Computed values

Formula & System & Theory & Remark & ¹⁷O Fermi contact term [MHz] & ¹⁷O anisotropic HFCC A$_{aniso}$ (A∥ = A$_{iso}$ + 2A_aniso) [MHz] \\
\hline
baddeleyite-type hafnium oxide & fluorine–indium complex (FO–InHf), charge -1, spin 1/2, on the O site with 3 Hf at a mean 2.08 Å, about C1 symmetry, nucleus: O with 3 Hf at 2.10 to 2.16 Å and 1 In at 2.33 Å, 2.33 Å from the atom with the most spin & r2SCAN on HSE06 geometries & this charge is never the stable one; in a test radical the isotropic part was over 25% off the all-electron value & -107 & -5.70 \\